Crystal	Symmetry	System	Theory	Remark	γ$_{surf}$ [J/m^2]
1T-platinum ditelluride	-	(11-20) face, film thickness 4.1 Å	DFT (PBEsol)	doubtful: it includes the strain energy of another functional's geometry	0.74
PtPdSi	P-62m, no. 189	(10-10) face, film thickness 22.4 Å	PET-OMat-S (machine-learned potential)	-	1.50
RuCoNi	P3m1, no. 156	(11-20) face, film thickness 5.1 Å	MACE-MPA-0 (machine-learned potential)	-	2.38
Mo$_{2}$Co	I4/mcm, no. 140	(101) face, film thickness 7.4 Å	EAM (force field)	-	2.26